First-principles data

## AgAs2CuK4 (C2/m)
r2SCAN+rVV10 shifted to the HSE06 gap results
theoretical E_onset − E_g: 0.38 eV
direct absorption edge (α = 10 μm⁻¹): 2.48 eV
direct absorption coefficient at 589 nm: 0.36 per μm
ideal solar cell efficiency for a 0.5 μm thick absorber with direct absorption only: 15.9 %

## Br9Cs3Sn2Sr (P-3m1)
r2SCAN+rVV10 shifted to the HSE06 gap results
theoretical E_onset − E_g: 0.11 eV
direct absorption edge (α = 10 μm⁻¹): 3.03 eV
direct absorption coefficient at 589 nm: 0.00 per μm
ideal solar cell efficiency for a 0.5 μm thick absorber with direct absorption only: 8.9 %

## S8Sc3Tl3U (R-3m)
r2SCAN+rVV10 shifted to the HSE06 gap results
theoretical E_onset − E_g: 0.53 eV
direct absorption edge (α = 10 μm⁻¹): 3.90 eV
direct absorption coefficient at 589 nm: 0.83 per μm
ideal solar cell efficiency for a 0.5 μm thick absorber with direct absorption only: 12.1 %

## AlCuGa4Te8 (P-42m)
r2SCAN+rVV10 shifted to the HSE06 gap results
theoretical E_onset − E_g: 0.23 eV
direct absorption edge (α = 10 μm⁻¹): 2.24 eV
direct absorption coefficient at 589 nm: 8.8 per μm
ideal solar cell efficiency for a 0.5 μm thick absorber with direct absorption only: 24.9 %

## La2AuAs2O (C2/m)
r2SCAN shifted to the HSE06 gap+SOC results
theoretical E_onset − E_g: 0.58 eV
direct absorption edge (α = 10 μm⁻¹): 1.55 eV
direct absorption coefficient at 589 nm: 24 per μm
ideal solar cell efficiency for a 0.5 μm thick absorber with direct absorption only: 3.3 %

## AuCsSe3Sn (C2/m)
r2SCAN+rVV10 shifted to the HSE06 gap results
theoretical E_onset − E_g: 0.05 eV
direct absorption edge (α = 10 μm⁻¹): 2.70 eV
direct absorption coefficient at 589 nm: 2.4 per μm
ideal solar cell efficiency for a 0.5 μm thick absorber with direct absorption only: 22.5 %

## rhombohedral perovskite Cl3CsGe
r2SCAN+rVV10 shifted to the HSE06 gap results
theoretical E_onset − E_g: 0.02 eV
direct absorption edge (α = 10 μm⁻¹): 3.15 eV
direct absorption coefficient at 589 nm: 0.00 per μm
ideal solar cell efficiency for a 0.5 μm thick absorber with direct absorption only: 13.1 %

## BaBiCuSe3 (P2_1/m)
r2SCAN shifted to the HSE06 gap+SOC results
theoretical E_onset − E_g: 0.27 eV
direct absorption edge (α = 10 μm⁻¹): 2.22 eV
direct absorption coefficient at 589 nm: 8.3 per μm
ideal solar cell efficiency for a 0.5 μm thick absorber with direct absorption only: 24.3 %

## AgBr6NpTl (P-31c)
r2SCAN+rVV10 shifted to the HSE06 gap results
theoretical E_onset − E_g: 0.11 eV
direct absorption edge (α = 10 μm⁻¹): 4.01 eV
direct absorption coefficient at 589 nm: 0.67 per μm
ideal solar cell efficiency for a 0.5 μm thick absorber with direct absorption only: 18.8 %

## CuSe2SnTeY (Cmcm)
r2SCAN+rVV10 shifted to the HSE06 gap results
theoretical E_onset − E_g: 1.02 eV
direct absorption edge (α = 10 μm⁻¹): 2.15 eV
direct absorption coefficient at 589 nm: 7.2 per μm
ideal solar cell efficiency for a 0.5 μm thick absorber with direct absorption only: 11.5 %

## BiCuS3 (Pnma)
r2SCAN shifted to the HSE06 gap results
theoretical E_onset − E_g: 0.33 eV
direct absorption edge (α = 10 μm⁻¹): 1.52 eV
direct absorption coefficient at 589 nm: 44 per μm
ideal solar cell efficiency for a 0.5 μm thick absorber with direct absorption only: 20.3 %

## Fe3O24P6Sb2Ti (P1)
r2SCAN+U shifted to the HSE06 gap results
theoretical E_onset − E_g: 0.01 eV
direct absorption edge (α = 10 μm⁻¹): 3.65 eV
direct absorption coefficient at 589 nm: 0.095 per μm
ideal solar cell efficiency for a 0.5 μm thick absorber with direct absorption only: 5.9 %

## Ba8Bi4H2O (I4/mmm)
r2SCAN+rVV10 shifted to the HSE06 gap results
theoretical E_onset − E_g: 0.04 eV
direct absorption edge (α = 10 μm⁻¹): 1.99 eV
direct absorption coefficient at 589 nm: 14 per μm
ideal solar cell efficiency for a 0.5 μm thick absorber with direct absorption only: 29.8 %

## Ca3Mn2O7 (I4/mmm)
r2SCAN+U shifted to the HSE06 gap results
theoretical E_onset − E_g: 0.47 eV
direct absorption edge (α = 10 μm⁻¹): 3.25 eV
direct absorption coefficient at 589 nm: 0.00 per μm
ideal solar cell efficiency for a 0.5 μm thick absorber with direct absorption only: 6.0 %

## CuTe2Y (Pnma)
r2SCAN+rVV10 shifted to the HSE06 gap results
theoretical E_onset − E_g: 0.51 eV
direct absorption edge (α = 10 μm⁻¹): 2.04 eV
direct absorption coefficient at 589 nm: 14 per μm
ideal solar cell efficiency for a 0.5 μm thick absorber with direct absorption only: 20.1 %

## CdIn2NpCl8 (P2/m)
r2SCAN+rVV10 shifted to the HSE06 gap results
theoretical E_onset − E_g: 0.03 eV
direct absorption edge (α = 10 μm⁻¹): 2.01 eV
direct absorption coefficient at 589 nm: 9.1 per μm
ideal solar cell efficiency for a 0.5 μm thick absorber with direct absorption only: 25.5 %

## Cs2SrCaAs2 (P-4m2)
r2SCAN+rVV10 shifted to the HSE06 gap results
theoretical E_onset − E_g: 0.36 eV
direct absorption edge (α = 10 μm⁻¹): 2.67 eV
direct absorption coefficient at 589 nm: 0.00 per μm
ideal solar cell efficiency for a 0.5 μm thick absorber with direct absorption only: 13.3 %

## SnTe3Zr (Pnma)
r2SCAN+rVV10 shifted to the HSE06 gap results
theoretical E_onset − E_g: 0.05 eV
direct absorption edge (α = 10 μm⁻¹): 1.18 eV
direct absorption coefficient at 589 nm: 36 per μm
ideal solar cell efficiency for a 0.5 μm thick absorber with direct absorption only: 19.0 %

## hexagonal Bi2Ge2Te5 (P-3m1)
r2SCAN+rVV10 shifted to the HSE06 gap results
theoretical E_onset − E_g: 0.09 eV
direct absorption edge (α = 10 μm⁻¹): 1.34 eV
direct absorption coefficient at 589 nm: 130 per μm
ideal solar cell efficiency for a 0.5 μm thick absorber with direct absorption only: 28.5 %

## Cs2I6KV (C2/m)
r2SCAN+U+rVV10 shifted to the HSE06 gap results
theoretical E_onset − E_g: 0.21 eV
direct absorption edge (α = 10 μm⁻¹): 3.42 eV
direct absorption coefficient at 589 nm: 0.26 per μm
ideal solar cell efficiency for a 0.5 μm thick absorber with direct absorption only: 17.1 %

## Na3Cd2CoO6 (C2/m)
r2SCAN+U shifted to the HSE06 gap results
theoretical E_onset − E_g: 0.06 eV
direct absorption edge (α = 10 μm⁻¹): 0.62 eV
direct absorption coefficient at 589 nm: 10 per μm
ideal solar cell efficiency for a 0.5 μm thick absorber with direct absorption only: 16.3 %

## ErRb2TbTe4 (P2/m)
r2SCAN+rVV10 shifted to the HSE06 gap results
remark: 4f levels left out
theoretical E_onset − E_g: 0.93 eV
direct absorption edge (α = 10 μm⁻¹): 2.94 eV
direct absorption coefficient at 589 nm: 0.019 per μm
ideal solar cell efficiency for a 0.5 μm thick absorber with direct absorption only: 4.9 %

## RbCuZrS3 (Cmcm)
r2SCAN shifted to the HSE06 gap results
theoretical E_onset − E_g: 0.04 eV
direct absorption edge (α = 10 μm⁻¹): 2.58 eV
direct absorption coefficient at 589 nm: 2.1 per μm
ideal solar cell efficiency for a 0.5 μm thick absorber with direct absorption only: 28.5 %

## Rb2Te2 (Pbam)
r2SCAN+rVV10 shifted to the HSE06 gap results
theoretical E_onset − E_g: 0.59 eV
direct absorption edge (α = 10 μm⁻¹): 2.30 eV
direct absorption coefficient at 589 nm: 0.19 per μm
ideal solar cell efficiency for a 0.5 μm thick absorber with direct absorption only: 13.5 %